Relaxed structures from a DFT study of gaseous Pt(CO)2(NCMe); name: (acetonitrile)dicarbonylplatinum

They can include metastable forms and fragments. An ion may have rearranged or come apart. Learned potentials proposed many of the starting structures.

The neutral form of Pt(CO)2(NCMe) (4 C, 3 H, 1 N, 2 O and 1 Pt atoms, singlet), relaxed in ωB97X-D3(BJ):
11
pbc="F F F"
Pt -0.378 1.058 0.143
C -1.797 0.734 -1.079
O -2.654 0.565 -1.807
C -0.565 2.925 0.755
O -0.716 4 1.075
C 0.967 -1.98 -0.065
C 0.85 -0.584 0.415
N 1.333 0.259 1.133
H 1.831 -2.467 0.391
H 0.058 -2.527 0.188
H 1.071 -1.983 -1.15

The cation of Pt(CO)2(NCMe) (4 C, 3 H, 1 N, 2 O and 1 Pt atoms, charge +1, doublet), relaxed in ωB97X-D3(BJ):
11
pbc="F F F"
Pt -1.392 0.915 -0.613
C -2.869 1.793 -1.473
O -3.742 2.335 -1.927
C -1.562 1.813 1.161
O -1.729 2.361 2.125
C 2.272 -1.83 0.204
C 1.129 -0.967 -0.036
N 0.229 -0.288 -0.229
H 3.145 -1.417 -0.304
H 2.462 -1.887 1.278
H 2.056 -2.827 -0.185

The anion of Pt(CO)2(NCMe) (4 C, 3 H, 1 N, 2 O and 1 Pt atoms, charge -1, doublet), relaxed in ωB97X-D3(BJ):
11
pbc="F F F"
Pt -1.871 1.084 -0.144
C -2.092 -0.453 -1.216
O -2.195 -1.413 -1.871
C -1.603 2.605 0.939
O -1.43 3.542 1.608
C 1.077 -0.759 0.011
C 2.446 -1.165 0.321
N 3.523 -1.489 0.562
H 1.06 0.205 -0.498
H 0.601 -1.499 -0.633
H 0.483 -0.658 0.92

The anion of Pt(CO)(NCMe) (3 C, 3 H, 1 N, 1 O and 1 Pt atoms, charge -1, doublet), relaxed in ωB97X-D3(BJ):
9
pbc="F F F"
Pt -1.229 0.15 0.995
C -1.795 -0.438 2.619
O -2.067 -0.873 3.671
C 1.276 -0.004 -1.302
C -0.023 0.388 -0.665
N -0.969 1.105 -0.965
H 1.307 -1.088 -1.429
H 2.103 0.274 -0.646
H 1.398 0.485 -2.278
